According to r2SCAN with HSE06 band edges, N at the O position in Ba3 O9 W2 (space group R-3c, #167) (site (-0.0, 0.16, 0.09), multiplicity 36, Wyckoff letter f) (remark: further charges may be stable) has a transition level above valence band (+3/+1) of 1.59 eV, a transition level below conduction band (+3/+1) of 3.42 eV, a transition level above valence band (+1/-1) of 1.78 eV and a transition level below conduction band (+1/-1) of 3.23 eV. At the r2SCAN+rVV10 with HSE06 band edges level, a Ba antisite on the Te site in Ba1 S3 Te1 (space group Pnma, #62) (under the most favorable growth conditions for the defect) (remark: further charges may be stable) shows a formation energy with Fermi level at valence band top (charge +4) of -0.02 eV, a formation energy with Fermi level at valence band top (charge +2) of 0.39 eV, a formation energy with Fermi level at valence band top (charge +1) of 1.75 eV, a formation energy with Fermi level at valence band top (charge 0) of 2.53 eV and a formation energy with Fermi level at valence band top (charge -2) of 5.33 eV.